Calculations on the (001) surface of Lu9Fe5C9 (P21/m) with r2SCAN yield a surface energy of 1.85 J/m².
Calculations on the (01-15) face of ZnGe2Se (#160) with r2SCAN+rVV10 (remark: may be polar) yield a surface energy of 0.95 J/m².
With r2SCAN, we obtain for the (11-20) surface of wurtzite BeS (P63mc) a surface energy of 0.63 J/m².
Calculations on the (110) face of Sr6La2Al4O15 (#9) with r2SCAN yield a surface energy of 1.16 J/m².
With r2SCAN+rVV10, we obtain for the (100) face of Zn4In15GaO4N16 (#1) a surface energy of 1.36 J/m².
Calculations on the (0001) face of NaTiWCo2As3 (#156) (no spin) with r2SCAN (remark: may be polar) yield a surface energy of 0.70 J/m².
Calculations on the (2-1-13) face of Bi2MnHfO6 (#146) with r2SCAN+U yield a surface energy of 0.84 J/m².
With r2SCAN, we obtain for the (011) face of CsBiUO6 (#74) (remark: may be polar) a surface energy of 0.76 J/m².
Calculations on the (110) face of TaIrSi (#216) with r2SCAN+rVV10 yield a surface energy of 3.05 J/m².
With r2SCAN, we obtain for the (11-1) face of SrCu4Zn2 (#14) a surface energy of 0.96 J/m².
Calculations on the (110) face of CsAlSi16 (#227) with r2SCAN (remark: may be polar) yield a surface energy of 1.12 J/m².
With r2SCAN, we obtain for the (10-17) face of NaRhS2 (#166) a surface energy of 0.69 J/m².
With r2SCAN, we obtain for the (11-20) face of ZnGe4Te5 (#156) a surface energy of 0.31 J/m².
With r2SCAN, we obtain for the (010) face of cesium stannate (Cs2SnO3) (#12) a surface energy of 0.20 J/m².
With r2SCAN+rVV10, we obtain for the (0001) surface of NaSc2S3 (P-3m1) a surface energy of 0.81 J/m².
Calculations on the (101) surface of Ge3SiO8 (P-4) with r2SCAN (remark: may be polar) yield a surface energy of 1.18 J/m².